Simulation summary

Compound  Space group  Case  Theory  Remark  Result
Mg2Zn2STe3  Pmm2  +3% uniaxial strain along [100], other dimensions held  HSE06  -  calculated electronic band gap 2.08 eV
Ba3Mg2Cu2As4  P-3m1, No. 164  -  HSE06  -  crystal density 5.142 g cm⁻³; avg. NN distance r_NN 2.821 Å; a 4.427 Å; lattice parameter c 16.89 Å; average first-shell bond length around the Ba site 3.402 Å
YCu2Sn  I4/mmm, No. 139  cell parameters taken from YRh2Sn  PBEsol  -  basal-plane ρλ 12.45 10⁻¹⁶ Ω m²; ρλ along the c-axis 12.92 10⁻¹⁶ Ω m²
Ti2VBi  P4/mmm  -  LAK  -  mean atomic volume 18.5 Å^3/atom
Cd2SnSiSb4  I-42m, No. 121  -  MACE-MPA-0 (machine-learned potential)  -  second-order elastic constant C44 15.06 GPa; isotropic Poisson ratio (VRH) 0.369; polycrystalline longitudinal sound velocity 3.156 km s⁻¹; shear sound speed (polycrystalline) 1.436 km s⁻¹; elastic-constant Debye temperature T_D 148.9 K
In2Sc2AlN5  R3m, No. 160  -  PET-OMat-S (machine-learned potential)  without LO-TO splitting  maximum zone-center phonon frequency (no LO-TO splitting) 642 1/cm
Lu2PdAg  P4/mmm, No. 123  +1.5% axial strain in the [110] direction  HSE06  -  elastic strain energy 1.305 meV/atom; axial stress under uniaxial loading (tensile positive) 1.392 GPa
NaOsF6  R-3m, No. 166  -  HSE06  -  mean atomic volume 14.4 Å^3/atom
Mg2Ru3In  Cmmm, No. 65  -  r2SCAN  without LO-TO splitting  maximum zone-center phonon frequency (no LO-TO splitting) 333 1/cm
RbMg4Sb3  R-3m, No. 166  -  evGW0@r²SCAN  -  calculated direct gap E_g,dir 1.831 eV
Mg2SeTe  P3m1  -  r2SCAN  -  calculated direct gap E_g,dir 2.402 eV
Mg2C3  Pnnm  -1.2% biaxial strain in the (001) plane  PBEsol  -  calculated direct gap E_g,dir 2.765 eV